| compound | symmetry | functional | result | measured |
|---|---|---|---|---|
| hexagonal Zn₃Ni₂La | P6/mmm | DFT (PBE) | density 7.54 g/cm³; energy above the convex hull of competing phases -9 meV/atom; cohesive energy Ec 3.21 eV atom⁻¹; density of states at the Fermi energy 0.73 per eV per atom | - |
| hexagonal Y₃CHSe₂ | P6₃/mmc | r2SCAN meta-GGA | density 5.55 g/cm³; energy above the convex hull of competing phases 5 meV/atom; cohesive energy Ec 5.42 eV atom⁻¹ | - |
| tetragonal PdNa₂S₆ | I4/m | r²SCAN+rVV10 | density 2.90 g/cm³; energy above the convex hull of competing phases 5 meV/atom; cohesive energy Ec 3.38 eV atom⁻¹ | - |
| orthorhombic Pt₄Ac₃Ge₄ | Immm | r2SCAN meta-GGA | density 11.63 g/cm³; energy above the convex hull of competing phases 30 meV/atom; cohesive energy Ec 5.50 eV atom⁻¹; density of states at the Fermi energy 0.58 per eV per atom | - |
| monoclinic AgLiBr₄ | C2/c | rev-vdW-DF2 | density 4.59 g/cm³ | - |
| elpasolite Cs2NaLaCl6 | Fm-3m | r²SCAN+rVV10 | density 3.29 g/cm³; energy above the convex hull of competing phases 17 meV/atom; cohesive energy Ec 4.01 eV atom⁻¹ | Cs2NaLaCl6 (elpasolite, Fm-3m): density 3.26 g/cm³ (single crystal, Ce-doped) |
| hexagonal Os₃W | P6₃/mmc | DFT (PBE) | density 21.30 g/cm³; energy above the convex hull of competing phases -55 meV/atom; cohesive energy Ec 8.46 eV atom⁻¹; density of states at the Fermi energy 0.83 per eV per atom | - |
| trigonal LiI | P3̄m1 | r²SCAN+rVV10 | density 3.47 g/cm³; cohesive energy Ec 2.88 eV atom⁻¹ | LiI (Fm-3m): cohesive energy 536.62 kJ/mol (298 K); LiI (NaCl structure, Fm-3m): density 4.061 g/cm³ (298 K, X-ray density, X-ray diffraction) |
| orthorhombic Mn₂NaO₄ | Pmma | r²SCAN+U | density 3.98 g/cm³ | - |
| BaMnAsF | P4/nmm | r²SCAN+rVV10 | density 5.54 g/cm³; energy above the convex hull of competing phases -38 meV/atom; cohesive energy Ec 4.65 eV atom⁻¹ | - |
| Hf4Os3Ir | Im-3m | DFT (PBE) | density 17.61 g/cm³; energy above the convex hull of competing phases 33 meV/atom; cohesive energy Ec 7.97 eV atom⁻¹; density of states at the Fermi energy 0.52 per eV per atom | - |
| vacancy-ordered double perovskite K2PdCl6 | Fm-3m | r²SCAN+rVV10 | density 2.96 g/cm³; energy above the convex hull of competing phases -117 meV/atom; cohesive energy Ec 3.04 eV atom⁻¹ | - |
| orthorhombic Co₂Mn | Cmmm | r2SCAN meta-GGA | density 8.22 g/cm³; cohesive energy Ec 4.38 eV atom⁻¹; density of states at the Fermi energy 0.24 per eV per atom | - |
| hexagonal PbPtNa₂ | P6₃/mmc | r²SCAN+rVV10 | density 8.24 g/cm³; energy above the convex hull of competing phases 18 meV/atom; cohesive energy Ec 3.15 eV atom⁻¹; density of states at the Fermi energy 0.46 per eV per atom | - |
| tetragonal AgRbS | I4/mmm | r2SCAN meta-GGA | density 3.41 g/cm³; cohesive energy Ec 2.97 eV atom⁻¹ | - |
| monoclinic FeMn₂Na₃O₆ | C2/m | r²SCAN+U+rVV10 | density 4.33 g/cm³; energy above the convex hull of competing phases 23 meV/atom | - |